Calculated properties

Compound & Space group & Case & Theory & Result \\
\hline
monoclinic La$_{2}$FeAlO$_{6}$ & No. 12 & +2% biaxial strain in the (001) plane & MACE-MPA-0 (machine-learned potential) & energy relative to the unstrained structure 8.820 meV atom⁻¹; mean in-plane normal stress in the tension-positive convention 5.833 GPa \\
tetragonal Mo$_{8}$Cr & No. 139 & +2% biaxial strain in the (001) plane, other dimensions held & PET-OMAD-S (machine-learned potential) & energy relative to the unstrained structure 21.20 meV atom⁻¹; mean in-plane normal stress in the tension-positive convention 10.94 GPa \\
triclinic C$_{10}$H$_{14}$O$_{4}$Pt & No. 2 & -1% biaxial strain in the (001) plane & rVV10 & energy relative to the unstrained structure 0.190 meV atom⁻¹; mean in-plane normal stress in the tension-positive convention -0.326 GPa \\
monoclinic Hf$_{2}$ZrTiSe$_{8}$ & No. 3 & +0.8% biaxial strain in the (100) plane & rev-vdW-DF2 & energy relative to the unstrained structure 1.047 meV atom⁻¹; mean in-plane normal stress in the tension-positive convention 0.988 GPa \\
GeSiO4 & C2221 & +1% biaxial strain in the (010) plane & DFT-PBEsol & energy relative to the unstrained structure 0.065 meV atom⁻¹; mean in-plane normal stress in the tension-positive convention 0.441 GPa \\
monoclinic Zr$_{2}$TiPd$_{2}$Ni$_{2}$As$_{4}$ & No. 6 & +3% biaxial strain in the (001) plane & DFT-PBEsol & energy relative to the unstrained structure 20.28 meV atom⁻¹; mean in-plane normal stress in the tension-positive convention 6.383 GPa \\
rocksalt RbF & - & +2% uniaxial strain along [001] & PET-OMAD-S+D3(BJ) (machine-learned potential) & energy relative to the unstrained structure 1.629 meV atom⁻¹; σ (uniaxial, tension positive) 1.181 GPa \\
V3Ni & Pm-3n & -3% uniaxial strain along [111], other dimensions held & PET-OMAD-S (machine-learned potential) & energy relative to the unstrained structure 11.39 meV atom⁻¹; σ (uniaxial, tension positive) -10.18 GPa \\
cubic Cs$_{6}$TeSO$_{8}$F$_{2}$ & No. 216 & -1.5% biaxial strain in the (111) plane & PET-OMAD-S (machine-learned potential) & energy relative to the unstrained structure 1.345 meV atom⁻¹; mean in-plane normal stress in the tension-positive convention -0.607 GPa \\
orthorhombic ordered Mg$_{0.75}$Cd$_{0.25}$F$_{2}$ & No. 65 & +3% biaxial strain in the (100) plane, other dimensions held & DFT-PBEsol & energy relative to the unstrained structure 13.18 meV atom⁻¹; mean in-plane normal stress in the tension-positive convention 6.175 GPa \\
tetragonal Fe$_{3}$Pt$_{12}$Al & No. 123 & +1.5% biaxial strain in the (001) plane & MACE-MPA-0 (machine-learned potential) & energy relative to the unstrained structure 5.746 meV atom⁻¹; mean in-plane normal stress in the tension-positive convention 3.918 GPa \\
ZrHf4Co & P4/mmm & -1.2% uniaxial strain along [001] & SevenNet-l3i5 (machine-learned potential) & energy relative to the unstrained structure 0.582 meV atom⁻¹; σ (uniaxial, tension positive) -0.780 GPa \\